First-principles data

[transition-state theory on ωB97M-V//r2SCAN+rVV10] amorphous HfO₂ with 6.7 OH/nm², reaction HfCl4 → HfCl3* + Cl* at a full inhibitor layer of butanoic acid (bound by nPrCOOH + OH* → C4H7O2* + H2O; 5.0 per nm²), surface cell area 1.19 nm², p = 10 Pa (remark: not checked against measurements; from a constrained structure, not a true saddle; in the adsorbed product the ligand only bridges to the surface; one patch of a glass that a learned potential made; other bonds change too; the inhibitors move aside, over an unknown barrier; the product can fall back, so it assumes a further step that takes 1 s; the top may be a constrained point on the way into the layer; the top of the way in, as none of the reaction's own was located; with estimated vibrations): lg(r_net / s⁻¹) per site, competing pathways excluded, T = 150 °C = -3.8, lg(r_net / s⁻¹) per site, competing pathways excluded, T = 250 °C = -3.4, lg(r_net / s⁻¹) per site, competing pathways excluded, T = 350 °C = -4.4